Compound; System; Functional; Result
initial complex of GaF3 with Al(CH3)2Cl on the gas-phase ligand-exchange pathway to GaClF2 + Al(CH3)2F; singlet state; ωB97X-D3(BJ); "gallium–fluorine distance for the bond that the reaction cleaves 1.98 Å; Mayer bond order of the Ga–F bond broken in the reaction 0.40; aluminum–chlorine distance for the bond that the reaction cleaves 2.09 Å; Mayer bond order of the Al–Cl bond broken in the reaction 1.21; Ga–Cl separation for the bond created by the reaction 4.15 Å; Mayer bond order of the Ga–Cl bond formed in the reaction 0.00"
gaseous GaF2(OH)⁺; doublet, cation of: difluoro(hydroxo)gallium; ωB97X-D3(BJ); "central atom–ligand distance d(Ga–F) 1.687 Å; r(Ga-O) 2.026 Å; F–Ga–F valence angle 155 degrees; F-Ga-O bond angle (min.) 102 degrees; widest F–Ga–O angle 103 degrees"
gaseous GaF3(NCMe)⁻; doublet, anion of: (acetonitrile)trifluorogallium; ωB97X-D3(BJ); "central atom–ligand distance d(Ga–F) 1.797 Å; r(Ga-N) 1.909 Å; θ_min(F–Ga–F) 108 degrees; max. bond angle F-Ga-F 109 degrees; F-Ga-N bond angle (min.) 108 degrees; widest F–Ga–N angle 114 degrees"
gaseous GaF(OH)2⁺; doublet, cation of: fluorodihydroxogallium; ωB97X-D3(BJ); "r(Ga-F) 1.694 Å; distance from the Ga centre to the nearest ligand O atom 1.714 Å; longest Ga–O distance from the central atom to a ligand 2.039 Å; F-Ga-O bond angle (min.) 99 degrees; widest F–Ga–O angle 161 degrees; O–Ga–O valence angle 100 degrees"